Calculations on H in an interstitial position neighboring H in an interstitial position in rhombohedral LaAlO3 (R-3c, #167) with HSE06 hybrid DFT yield an Eb (positive = bound) for H_i^- + H_i^- -> (H_i-H_i)^2- of -0.29 eV.